Calculated properties

With PBEsol, we obtain for hexagonal titanium diboride (-1% (112̄0) biaxial strain) (remark: without LO-TO splitting) a highest Γ-point phonon frequency of 927 cm^-1.

Calculations on rhombohedral ordered In₀.₅GaAl₀.₅O₃ (space group #146) with PBE (remark: without LO-TO splitting) yield a highest Γ-point phonon frequency of 645 cm^-1.